Simulation summary

gaseous Sn(OtBu), name: (tert-butoxo)tin | binary-encounter-Bethe (BEB) theory on G0W0 levels//ωB97X-D3(BJ) (remark: not checked against measurements) | total ionisation cross section σ$_{ion}$ for 8 eV electrons: 0.464 Å² | total ionisation cross section σ$_{ion}$ for 10 eV electrons: 1.05 Å² | total ionisation cross section σ$_{ion}$ for 12 eV electrons: 1.93 Å² | total ionisation cross section σ$_{ion}$ for 15 eV electrons: 3.95 Å² | total ionisation cross section σ$_{ion}$ for 20 eV electrons: 8.06 Å² | total ionisation cross section σ$_{ion}$ for 30 eV electrons: 13.5 Å²
EtCpH* → EtCp* + H* on the Rh(100) surface, EtCpH: 1-ethylcyclopentadiene | rev-vdW-DF2 (remark: not checked against measurements) | Δ$_{r}$E for separately adsorbed species: -0.78 eV
V_Ga near the Al$_{2}$O$_{3}$/In$_{0.5}$Ga$_{0.5}$As(110) interface, 1.0 Å into the In0.5Ga0.5As from interface 1, the upper (110) face of In0.5Ga0.5As against Al2O3, at a site bonded to 3 As + 1 O, Fermi level at the VBM of In0.5Ga0.5As, against α-Ga | HISS (remark: one site in one model; includes a wider rearrangement of the stack; a hybrid's energy for a metal is a doubtful reference; not checked against measurements) | E^f (q = 0): 2.62 eV | E^f (q = -3): 5.00 eV
gas-phase conversion of WO(OH)3F to WO(OH)4 via protonolysis by H2O with release of HF | ωB97X-D3(BJ) | ΔS$_{rxn}$ at 298 K and 1 bar: -2.5 J/(mol K) | change in zero-point energy on reaction: -1.6 kJ/mol
monoclinic zirconium(IV) oxide (space group P2$_{1}$/c, no. 14), Ta–Ga complex (Ta$_\text{Zr}$–Ga$_\text{Zr}$), charge +1, spin 1/2, about C1 symmetry, nucleus: O with 3 Zr at 2.04 to 2.19 Å, 2.74 Å from the atom with the most spin | HSE06 (remark: a lower, rearranged state exists) | smallest-magnitude principal value of the ¹⁷O hyperfine tensor: -1.33 MHz | intermediate-magnitude principal value of the ¹⁷O hyperfine tensor: -1.72 MHz | largest-magnitude principal value of the ¹⁷O hyperfine tensor: -26.6 MHz | core-polarisation term of the isotropic ¹⁷O HFCC: 6.98 MHz
amorphous Al2O3 with 7.2 OH per nm², Zr atom (bonded to 4 N, and to O of the surface) of intact adsorbed Zr(NEtMe)4, coverage 0.45 per nm² | HSE06 ΔSCF on r2SCAN+rVV10 geometries (remark: not checked against measurements; one small patch, and a learned potential made the glass; the surface is metastable, as it has a lower form; at best metastable, as a reacted form is lower; a bond of the surface opens; less sure for a transition metal in a compound) | core-level Zr 3d5/2 binding-energy shift (relative to Zr bonded to 4 N in gaseous Zr(NEtMe)4): 0.82 eV
Sr-doped monoclinic Hf$_{0.5}$Zr$_{0.5}$O$_{2}$ (P21/c) with Sr on 3.12% of cation sites and charge-compensating vacancies on 1.56% of O sites, epitaxially strained to the (001) plane of the polar phase at -1% biaxial strain, in its own lowest-energy orientation, single Zr$_{16}$Hf$_{15}$SrO$_{63}$ SQS | r2SCAN+rVV10 (remark: not checked against measurements) | energy difference from the polar Pca2_1 film, E − E$_{film}$(Pca2_1): -17.1 meV per formula unit
gaseous WCl5(NEt2), name: pentachloro(diethylamido)tungsten | G0W0@ωB97X-D3(BJ)//ωB97X-D3(BJ) (remark: not checked against measurements) | binding energy of the occupied level numbered 25 from the HOMO, degenerate sets counted once: 24.7 eV | binding energy of the occupied level numbered 26 from the HOMO, degenerate sets counted once: 24.9 eV | binding energy of the occupied level numbered 27 from the HOMO, degenerate sets counted once: 25.2 eV | binding energy of the occupied level numbered 28 from the HOMO, degenerate sets counted once: 28.8 eV
amorphous Ga-Zn-O with Ga:Zn = 1:1, Zn atom (bonded to 4 O; 3.49 Å from the defect) at an O vacancy holding one H (charge -1; as H on metal; the missing O was bonded to 2 Ga and 2 Zn; nearest metals Ga at 1.1 Å, Ga at 1.7 Å, Zn at 2.3 Å, Zn at 2.4 Å and Zn at 3.5 Å) | LAK on r2SCAN geometries (remark: such values missed their lab check; a learned potential made the glass; metals trap two of the electrons) | ⁶⁷Zn quadrupole coupling constant (C_Q): 20.4 MHz
zinc-blende GaP (space group F-43m), As on Ga's site, charge -1, spin 1/2, about C3v symmetry, nucleus: P with 3 Ga at 2.32 Å, 3.17 Å from the atom with the most spin | r2SCAN on HSE06 geometries (remark: the isotropic part lacks core polarization) | ³¹P isotropic hyperfine interaction a$_{iso}$: 125 MHz | axial hyperfine parameter b of phosphorus-31 (with A∥ = a + 2b): 6.37 MHz
CH$_{3}$CH$_{2}$OH* → CH$_{3}$CH$_{2}$O* + H* on EtCp-precovered Mo(110) (2.3 EtCp/nm²), surface cell area 1.75 nm² | RPBE//rev-vdW-DF2 (remark: the reactant is unbound in this method, so this means little) | E$_{a}$ from the adsorbed reactant: 0.49 eV
gaseous Hf(OMe)4(NHMe2), name: (dimethylamine)tetramethoxohafnium | G0W0@ωB97X-D3(BJ)//ωB97X-D3(BJ) (remark: not checked against measurements) | binding energy of the occupied level numbered 1 from the HOMO, degenerate sets counted once: 9.5 eV | binding energy of the occupied level numbered 2 from the HOMO, degenerate sets counted once: 10.2 eV | binding energy of the occupied level numbered 3 from the HOMO, degenerate sets counted once: 10.6 eV | binding energy of the occupied level numbered 4 from the HOMO, degenerate sets counted once: 10.9 eV | binding energy of the occupied level numbered 5 from the HOMO, degenerate sets counted once: 13.5 eV | binding energy of the occupied level numbered 6 from the HOMO, degenerate sets counted once: 14.3 eV
bare β-Si3N4(0001), Si atom (bonded to 2 C and 2 N, and to N of the surface) of intact adsorbed SiMe2(NMe2)2, coverage 0.67 per nm² | r2SCAN ΔSCF on r2SCAN+rVV10 geometries (remark: not checked against measurements; the surface is metastable, as it has a lower form; at best metastable, as a reacted form is lower) | Si 2p3/2 BE shift vs. Si bonded to 2 N and 2 C in Me2Si(NMe2)2(g): 1.85 eV | initial-state part of the Si 2p3/2 shift (relative to Si bonded to 2 N and 2 C in gaseous SiMe2(NMe2)2): 3.23 eV | final-state (screening) part of the Si 2p3/2 shift (relative to Si bonded to 2 N and 2 C in gaseous SiMe2(NMe2)2): -1.38 eV
uncovered (111) face of aluminum, Si atom (bonded to 2 N and 2 C) of intact adsorbed SiMe2(NMe2)2, surface concentration Γ = 0.91 nm⁻² | r2SCAN ΔSCF on r2SCAN+rVV10 geometries (remark: not checked against measurements; the hole is probably overscreened in this small cell) | core-level Si 2p3/2 binding-energy shift (relative to Si bonded to 2 N and 2 C in gaseous SiMe2(NMe2)2, after adding the adsorbate-free surface's work function): 0.34 eV | final-state (screening) part of the Si 2p3/2 shift (relative to Si bonded to 2 N and 2 C in gaseous SiMe2(NMe2)2, after adding the adsorbate-free surface's work function): -1.53 eV
amorphous phase of In-Ga-Zn-O with 4:1:1 cation stoichiometry, O atom (bonded to 3 In; 3.20 Å from the defect) at an O vacancy (charge +2; the missing O was bonded to 4 In; nearest metals In at 2.2 Å, In at 2.5 Å, In at 2.5 Å, In at 2.6 Å and In at 3.1 Å) | r2SCAN (remark: not checked against measurements; a learned potential made the glass; without the cell's charged background, about 0.2 eV higher per unit of positive charge; with the core hole its sign may differ) | initial-state ΔBE(O 1s) vs. the O mean in the defect-free film: -0.06 eV | initial-state O 1s core-level binding energy shift relative to the same atom in the defect-free structure: 0.34 eV
(111) face of β-PbF$_{2}$, reaction Pb* + F* + Ga(NMe2)3(g) → Pb(NMe2)* + GaF(NMe2)2(g) at a top Pb atom (originally bonded to 7 F), 1.35 nm² surface cell | HSE06-D3(BJ)//r2SCAN+rVV10 (remark: not checked against measurements; may include a rearrangement of the surface) | ΔE$_{uptake}$ of the ligand: 0.83 eV
reaction Ru(dmpd)2* → Ru(CH3C(CH2)CHC(CH2)CH2)(dmpd)* + H* on Ru(10-15) precovered with 1.2 dmpd per nm², 1.69 nm² cell, dmpd: 2,4-dimethylpentadienyl | RPBE//rev-vdW-DF2 | TS energy vs. gas-phase reactant: 1.41 eV
gaseous Cu(OtBu), name: (tert-butoxo)copper | G0W0@ωB97X-D3(BJ)//ωB97X-D3(BJ) (remark: not checked against measurements) | binding energy of the occupied level numbered 1 from the HOMO, degenerate sets counted once: 8.4 eV | binding energy of the occupied level numbered 2 from the HOMO, degenerate sets counted once: 8.6 eV | binding energy of the occupied level numbered 3 from the HOMO, degenerate sets counted once: 10.0 eV | binding energy of the occupied level numbered 4 from the HOMO, degenerate sets counted once: 10.6 eV | binding energy of the occupied level numbered 5 from the HOMO, degenerate sets counted once: 10.7 eV | binding energy of the occupied level numbered 6 from the HOMO, degenerate sets counted once: 11.9 eV
a-HfO$_{2}$ on a-InGaZnO$_{4}$, Ga atom (bonded to 4 O at 1.79 to 1.92 Å; 2.7 Å from the defect's centre; 6.8 Å into the amorphous InGaZnO4 from the interface) at an O vacancy (charge +2; 6.3 Å into the amorphous InGaZnO4 from the interface) in a stack | r2SCAN ΔSCF on HSE06 geometries (remark: atoms' shifts narrowly missed their lab check; one small model of the interface; includes a wider rearrangement of the stack; atoms move off their sites) | Ga 2p core-level shift (CLS) referenced to the same atom in the defect-free cell: 0.32 eV
α-germanium, substitutional Co, at the measured lattice, charge 0, spin 1/2, about C3v symmetry, nucleus: Co with 4 Ge at 2.35 to 2.38 Å, part of the defect and with the most spin | r2SCAN on HSE06 geometries (remark: not checked against measurements; may be spin-contaminated) | quadrupolar coupling constant C$_{Q}$ of ⁵⁹Co: -33.7 MHz
tetragonal ordered AlSb$_{0.5}$As$_{0.5}$ (space group P-4m2, no. 115), substitutional Sc on the Al site, alloy with an ordered atomic arrangement | r2SCAN+rVV10 | r$_{min}$(Sc–As), charge state q = 0: 2.63 angstrom | Sc off-site displacement, q = 0: 0.17 angstrom
C (space group Fd-3m), Si on C's site next to interstitial H, net spin 1 μB at charge 0 and 0 μB at charge -1, in a metastable form at charge -1 | DD-r2SCAN (remark: the pair isn't bound at some charges; such values missed their lab check) | vertical PL energy, conduction band electron captured by the defect at q = 0: 1.44 eV | vertical absorption energy for exciting an electron from the defect at charge -1 to the conduction band: 1.76 eV | vertical luminescence energy for valence-band hole capture, initial defect charge -1: 3.83 eV | vertical optical ionization energy, hole to the valence band, initial charge state 0: 4.15 eV
hydroxylated β-Ga$_{2}$O$_{3}$(010) (5.8 terminal OH/nm², 5.8 bridging OH/nm²), surface O atom (bonded to 2 Ga, and to Al of the adsorbate; 1.8 Å below the adsorbate-free surface's top heavy atom) beside the adsorbed product of the step O-H* + AlCl3 → O-AlCl2* + HCl, surface concentration Γ = 0.73 nm⁻² | r2SCAN ΔSCF on r2SCAN+rVV10 geometries (remark: its lab check passed, but had no case like this; the product may have lower forms) | BE(O 1s) relative to E$_{vac}$ of the surface prior to adsorption (single-line experimental calibration): 535.74 eV | oxygen 1s core-electron binding energy shift (ΔCEBE) from the same level in the substrate: 0.00 eV | O 1s CLS in the initial-state approximation, relative to the substrate peak: -0.36 eV | core-hole screening contribution to the O 1s BE shift relative to the substrate signal: 0.36 eV
Be-doped monoclinic HfO$_{2}$ (P21/c) with Be on 3.12% of cation sites and charge-compensating vacancies on 1.56% of O sites, epitaxially strained to the (001) plane of the polar phase at 0% biaxial strain, in its own lowest-energy orientation, single Hf$_{31}$BeO$_{63}$ SQS | PBEsol (remark: not checked against measurements) | energy difference from the polar Pca2_1 film, E − E$_{film}$(Pca2_1): -60.4 meV per formula unit
MoSSe bilayer at 50% of the way from AbA BcB to AbA CaC stacking, upper layer Se-Mo-S and lower layer S-Mo-Se (bottom to top), with -4% biaxial strain applied, stacking notation starts at the bottom, capitals mark anions | LDA (remark: not checked against measurements) | total energy referenced to the AbA BcB-stacked structure: 13.52 meV per unit cell | vdW gap d$_{vdW}$ (atomic plane to atomic plane): 3.323 angstrom
amorphous phase of In-Ga-Zn-O with 10:1:1 cation stoichiometry, In atom (bonded to 5 O; to 6 O without the defect; 2.38 Å from the defect) at an O vacancy with one H 2.5 Å away (charge -1; as H on metal; the missing O was bonded to 3 In and 1 Ga; the metals nearest to the vacant site are Ga at 1.6 Å, In at 2.1 Å, In at 2.2 Å, In at 2.4 Å and In at 3.6 Å) | HSE06 on r2SCAN geometries (remark: such values missed their lab check, which had only other elements; a learned potential made the glass; the structure isn't a minimum in HSE06; metals trap two of the electrons, and in HSE06 such forms are almost never as stable as charge +1; the sign means little, as η is near 1) | ¹¹⁵In quadrupole coupling C_Q (eQV_zz/h): -260 MHz
cubic boron nitride (BN) (space group F-43m, no. 216), H–C complex (H$_\text{i}$–C$_\text{B}$), charge +1, spin 1/2, about C3v symmetry, nucleus: B with 4 N at 1.54 to 1.62 Å, 2.58 Å from the atom with the most spin, mean of 6 alike | r2SCAN on HSE06 geometries | boron-11 quadrupole coupling constant (QCC): 0.79 MHz | net unpaired spin inside the atomic Voronoi polyhedron: 0.006 electrons
wurtzite gallium mononitride (space group P6$_{3}$mc, no. 186), Be–As complex (Be$_\text{Ga}$–As$_\text{N}$), charge 0, spin 1/2, about Cs symmetry, nucleus: As with 1 Be at 2.28 Å and 3 Ga at 2.29 to 2.30 Å, part of the defect and with the most spin | PBEsol on HSE06 geometries | ⁷⁵As nuclear quadrupole coupling constant: 166 MHz | net unpaired spin inside the atomic Voronoi polyhedron: 0.380 electrons
amorphous phase of In-Ga-Zn-O with 2:1:2 cation stoichiometry, O atom (bonded to 3 In and 1 Zn; 2.82 Å from the defect) at an O vacancy with one H 2.1 Å away (charge -1; as H on metal; the missing O was bonded to 3 In and 1 Zn; the metals nearest to the vacant site are Zn at 1.7 Å, In at 1.7 Å, In at 2.1 Å, In at 2.6 Å and Zn at 3.6 Å) | LAK on r2SCAN geometries (remark: such values missed their lab check; a learned potential made the glass; it may ionize in a larger cell; metals trap two of the electrons, and in HSE06 such forms are almost never as stable as charge +1) | ¹⁷O quadrupolar coupling constant C_Q: -2.40 MHz
gaseous OsCl3, name: osmium trichloride | G0W0@ωB97X-D3(BJ)//ωB97X-D3(BJ) (remark: not checked against measurements) | binding energy of the occupied level numbered 1 from the HOMO, degenerate sets counted once: 9.2 eV | binding energy of the occupied level numbered 2 from the HOMO, degenerate sets counted once: 9.5 eV | binding energy of the occupied level numbered 3 from the HOMO, degenerate sets counted once: 10.0 eV | binding energy of the occupied level numbered 4 from the HOMO, degenerate sets counted once: 10.3 eV | binding energy of the occupied level numbered 5 from the HOMO, degenerate sets counted once: 10.5 eV | binding energy of the occupied level numbered 6 from the HOMO, degenerate sets counted once: 11.8 eV
wurtzite aluminium nitride, vacancy–Si complex (v$_\text{Al}$–Si$_\text{Al}$), M$_{tot}$ = 2 μ_B at q = 0, M$_{tot}$ = 1 μ_B at q = -1 | HISS (remark: such values missed their lab check) | vertical PL energy, conduction band electron captured by the defect at q = 0: 3.20 eV | vertical absorption energy for exciting an electron from the defect at charge -1 to the conduction band: 4.99 eV | vertical luminescence energy for valence-band hole capture, initial defect charge -1: 1.63 eV | vertical optical ionization energy, hole to the valence band, initial charge state 0: 3.42 eV
orthorhombic Hf0.5Zr0.5O2(100) on amorphous SiO2, O atom (bonded to 1 H at 0.96 Å, 2 Hf at 2.21 to 2.37 Å and 1 Zr at 2.29 Å; bonded to the added H; 4.5 Å into the orthorhombic Hf0.5Zr0.5O2 from the interface) at interstitial H (charge +1; 3.9 Å into the orthorhombic Hf0.5Zr0.5O2 from the interface) in a stack | PBEsol ΔSCF on HSE06 geometries (remark: atoms' shifts narrowly missed their lab check; one small model of the interface; the alloy is an ordered stand-in) | O 1s BE shift with respect to the mean line of pristine o-Hf$_{0.5}$Zr$_{0.5}$O$_{2}$: 2.12 eV | initial-state (ground-state) contribution to the O 1s CLS vs. the mean line in pristine orthorhombic Hf$_{0.5}$Zr$_{0.5}$O$_{2}$: 1.44 eV | O 1s ΔBE, final-state part (ref. mean line inside defect-free o-Hf$_{0.5}$Zr$_{0.5}$O$_{2}$): 0.68 eV